Co (0001)/NaCl (110) by r2SCAN+rVV10 (remark: this method failed a lab check: a work of adhesion's change between two substrates) -> interfacial work of separation 0.62 J/m2, effective work of adhesion min(W_sep, 2γ_metal) 0.62 J/m2, equilibrium contact angle 139 °
TiS3 (10-1) [P2_1/m] with a TiW (100) [Fd-3m] [bcc (100)] overlayer by r2SCAN+rVV10 (remark: this method failed a lab check: work of separation) -> interfacial work of separation 4.46 J/m2
Pt (001)/Li2O (110) by r2SCAN+rVV10 (remark: this method failed a lab check: a work of adhesion's change between two substrates) -> interfacial work of separation 1.69 J/m2, effective work of adhesion min(W_sep, 2γ_metal) 1.69 J/m2, equilibrium contact angle 109 °
Na2Se (111) [Fm-3m] with a Zn2V2O7 (110) [C2/m] overlayer by r2SCAN+rVV10 -> interfacial work of separation 0.55 J/m2, minimum interfacial distance 2.28 angstrom, interfacial dipole shift 1.39 eV
InSe (0001) [P6_3/mmc] with an Y5Ge3 (0001) [P6_3/mcm] overlayer by r2SCAN+rVV10 (remark: this method failed a lab check: work of separation) -> interfacial work of separation 2.29 J/m2
GeSe (100) [Pnma] with a Te (10-10) [P3_121] overlayer by r2SCAN+rVV10 -> interfacial work of separation 0.32 J/m2, minimum interfacial distance 3.42 angstrom, interfacial dipole shift 0.02 eV
NiAl(110) on Al2O3(100) (β-gallia structure) by r2SCAN+rVV10 (remark: this method failed a lab check: a work of adhesion's change between two substrates) -> interfacial work of separation 0.51 J/m2, effective work of adhesion min(W_sep, 2γ_metal) 0.51 J/m2, equilibrium contact angle 138 °
W2B (001) [I4/mcm] with a LiPb (10-11) [R-3m] overlayer by r2SCAN+rVV10 -> interfacial work of separation 2.59 J/m2, minimum interfacial distance 2.89 angstrom, contact potential difference Φ(film) − Φ(substrate) -1.07 eV